DFT results

- VRh₄Pt₄ in I4/mmm: DFT (r2SCAN) absorptive part of the interband relative permittivity at 0.5 eV 141, absorptive part of the interband relative permittivity at 0.75 eV 87, absorptive part of the interband relative permittivity at 1 eV 91, absorptive part of the interband relative permittivity at 1.25 eV 87, absorptive part of the interband relative permittivity at 1.5 eV 70, absorptive part of the interband relative permittivity at 2 eV 35
- NiAuAl₂ in P4/mmm: DFT (r2SCAN) absorptive part of the interband relative permittivity at 3 eV 8.4, absorptive part of the interband relative permittivity at 5 eV 7.6
- LaPdPtGa in P-6m2: DFT (r2SCAN) absorptive part of the interband relative permittivity at 0.5 eV 92, absorptive part of the interband relative permittivity at 0.75 eV 45, absorptive part of the interband relative permittivity at 1 eV 35, absorptive part of the interband relative permittivity at 1.25 eV 20, absorptive part of the interband relative permittivity at 1.5 eV 11, absorptive part of the interband relative permittivity at 2 eV 7.7
- La₂Rh₂Ga₃ in C2/m: DFT (r2SCAN) absorptive part of the interband relative permittivity at 0.5 eV 61, absorptive part of the interband relative permittivity at 0.75 eV 47, absorptive part of the interband relative permittivity at 1 eV 32, absorptive part of the interband relative permittivity at 1.25 eV 24, absorptive part of the interband relative permittivity at 1.5 eV 20, absorptive part of the interband relative permittivity at 2 eV 18
- Cu₂Te₃ in C2/m: r2SCAN+rVV10 absorptive part of the interband relative permittivity at 0.5 eV 97, absorptive part of the interband relative permittivity at 0.75 eV 84, absorptive part of the interband relative permittivity at 1 eV 53, absorptive part of the interband relative permittivity at 1.25 eV 35, absorptive part of the interband relative permittivity at 1.5 eV 25, absorptive part of the interband relative permittivity at 2 eV 14
- SrPt2AlSn in P21/m: DFT (r2SCAN) absorptive part of the interband relative permittivity at 0.5 eV 75, absorptive part of the interband relative permittivity at 0.75 eV 51, absorptive part of the interband relative permittivity at 1 eV 33, absorptive part of the interband relative permittivity at 1.25 eV 20, absorptive part of the interband relative permittivity at 1.5 eV 17, absorptive part of the interband relative permittivity at 2 eV 11
- Pd₇ZnSb₂ in I4/mmm: DFT (r2SCAN) absorptive part of the interband relative permittivity at 3 eV 10, absorptive part of the interband relative permittivity at 5 eV 5.2
- PrRhSn in P6̄2m: DFT (r2SCAN) absorptive part of the interband relative permittivity at 0.5 eV 43, absorptive part of the interband relative permittivity at 0.75 eV 27, absorptive part of the interband relative permittivity at 1 eV 22, absorptive part of the interband relative permittivity at 1.25 eV 22, absorptive part of the interband relative permittivity at 1.5 eV 20, absorptive part of the interband relative permittivity at 2 eV 20
- LuRu₂Si₂ in I4/mmm: DFT (r2SCAN) absorptive part of the interband relative permittivity at 3 eV 10, absorptive part of the interband relative permittivity at 5 eV 8.3
- palladium monosilicide in P4/nmm: DFT (r2SCAN) absorptive part of the interband relative permittivity at 0.5 eV 15, absorptive part of the interband relative permittivity at 0.75 eV 16, absorptive part of the interband relative permittivity at 1 eV 21, absorptive part of the interband relative permittivity at 1.25 eV 22, absorptive part of the interband relative permittivity at 1.5 eV 20, absorptive part of the interband relative permittivity at 2 eV 16
- MoPd₃ in I4/mmm: DFT (r2SCAN) absorptive part of the interband relative permittivity at 3 eV 23, absorptive part of the interband relative permittivity at 5 eV 5.7
- ZrPd₂Au in Pmmn: DFT (r2SCAN) absorptive part of the interband relative permittivity at 3 eV 20, absorptive part of the interband relative permittivity at 5 eV 11
- Sc₅NiZn₄ in P4/mmm: DFT (r2SCAN) absorptive part of the interband relative permittivity at 3 eV 11, absorptive part of the interband relative permittivity at 5 eV 8.1
- La2Au4Ga3Sb in P-4m2: DFT (r2SCAN) absorptive part of the interband relative permittivity at 3 eV 11, absorptive part of the interband relative permittivity at 5 eV 7.7
- Mg₁₄ZnSb in Amm2: DFT (r2SCAN) absorptive part of the interband relative permittivity at 0.5 eV 184, absorptive part of the interband relative permittivity at 0.75 eV 124, absorptive part of the interband relative permittivity at 1 eV 87, absorptive part of the interband relative permittivity at 1.25 eV 51, absorptive part of the interband relative permittivity at 1.5 eV 31, absorptive part of the interband relative permittivity at 2 eV 15
- inverse perovskite Ba3PbO in Pm-3m: r2SCAN+rVV10 absorptive part of the interband relative permittivity at 3 eV 8.8, absorptive part of the interband relative permittivity at 5 eV 4.1
- ZrPd₁₂Sn₃ in P4/mmm: DFT (r2SCAN) absorptive part of the interband relative permittivity at 3 eV 13, absorptive part of the interband relative permittivity at 5 eV 6.9
- Y₂RhPt₅ in Pbam: DFT (r2SCAN) absorptive part of the interband relative permittivity at 0.5 eV 30, absorptive part of the interband relative permittivity at 0.75 eV 27, absorptive part of the interband relative permittivity at 1 eV 20, absorptive part of the interband relative permittivity at 1.25 eV 22, absorptive part of the interband relative permittivity at 1.5 eV 26, absorptive part of the interband relative permittivity at 2 eV 15
- VNi₃Ga₂ in P4/mmm: DFT (r2SCAN) absorptive part of the interband relative permittivity at 0.5 eV 88, absorptive part of the interband relative permittivity at 0.75 eV 53, absorptive part of the interband relative permittivity at 1 eV 30, absorptive part of the interband relative permittivity at 1.25 eV 21, absorptive part of the interband relative permittivity at 1.5 eV 16, absorptive part of the interband relative permittivity at 2 eV 17
- Y₂Zn₃Ga₄Al in P4̄m2: DFT (r2SCAN) absorptive part of the interband relative permittivity at 3 eV 21, absorptive part of the interband relative permittivity at 5 eV 7.7
- KMg3In2 in Immm: DFT (r2SCAN) absorptive part of the interband relative permittivity at 3 eV 12, absorptive part of the interband relative permittivity at 5 eV 1.7
- Cu2Au3Ga in Cmmm: DFT (r2SCAN) absorptive part of the interband relative permittivity at 0.5 eV 83, absorptive part of the interband relative permittivity at 0.75 eV 31, absorptive part of the interband relative permittivity at 1 eV 13, absorptive part of the interband relative permittivity at 1.25 eV 7.2, absorptive part of the interband relative permittivity at 1.5 eV 5.5, absorptive part of the interband relative permittivity at 2 eV 5.0
- CsAgPb2Cl7 in I-4m2: r2SCAN+rVV10 absorptive part of the interband relative permittivity at 3 eV 1.0, absorptive part of the interband relative permittivity at 5 eV 3.0
- Y₂Mg₃Pd₂ in C2/m: DFT (r2SCAN) absorptive part of the interband relative permittivity at 0.5 eV 98, absorptive part of the interband relative permittivity at 0.75 eV 63, absorptive part of the interband relative permittivity at 1 eV 40, absorptive part of the interband relative permittivity at 1.25 eV 25, absorptive part of the interband relative permittivity at 1.5 eV 17, absorptive part of the interband relative permittivity at 2 eV 10
- Sr2Zn4Ga3Si in P-4m2: DFT (r2SCAN) absorptive part of the interband relative permittivity at 3 eV 16, absorptive part of the interband relative permittivity at 5 eV 5.5
- SrLa2Rh in P63/mmc: DFT (r2SCAN) absorptive part of the interband relative permittivity at 3 eV 9.4, absorptive part of the interband relative permittivity at 5 eV 4.7
- half-Heusler ScPtBi: DFT (r2SCAN) absorptive part of the interband relative permittivity at 3 eV 17, absorptive part of the interband relative permittivity at 5 eV 12
- Sr₂Ir₅Ge₄ in Fmmm: DFT (r2SCAN) absorptive part of the interband relative permittivity at 3 eV 8.6, absorptive part of the interband relative permittivity at 5 eV 6.3
- Pd₂AuGa in P4/mmm: DFT (r2SCAN) absorptive part of the interband relative permittivity at 3 eV 13, absorptive part of the interband relative permittivity at 5 eV 6.0
- Mg2IrAu in Fm-3m: DFT (r2SCAN) absorptive part of the interband relative permittivity at 0.5 eV 50, absorptive part of the interband relative permittivity at 0.75 eV 45, absorptive part of the interband relative permittivity at 1 eV 27, absorptive part of the interband relative permittivity at 1.25 eV 21, absorptive part of the interband relative permittivity at 1.5 eV 18, absorptive part of the interband relative permittivity at 2 eV 13
- Sc2HfIr5B2 in P4/mbm: DFT (r2SCAN) absorptive part of the interband relative permittivity at 0.5 eV 23, absorptive part of the interband relative permittivity at 0.75 eV 19, absorptive part of the interband relative permittivity at 1 eV 14, absorptive part of the interband relative permittivity at 1.25 eV 19, absorptive part of the interband relative permittivity at 1.5 eV 22, absorptive part of the interband relative permittivity at 2 eV 19
- Ho₃Pd₄Ge₄ in Immm: DFT (r2SCAN) absorptive part of the interband relative permittivity at 0.5 eV 34, absorptive part of the interband relative permittivity at 0.75 eV 24, absorptive part of the interband relative permittivity at 1 eV 17, absorptive part of the interband relative permittivity at 1.25 eV 20, absorptive part of the interband relative permittivity at 1.5 eV 18, absorptive part of the interband relative permittivity at 2 eV 16